monoclinic hafnia, Ir incorporated on the Hf sublattice, total magnetic moment 1 μB for q = 0 and 0 μB for q = -1 by hybrid DFT (HSE06) (remark: the host also self-traps holes; such energies were too low in their lab check) → vertical emission energy for recombination of a valence band hole with the defect in charge state -1 1.76 eV, vertical valence-band-to-defect transition energy, initial charge 0 3.48 eV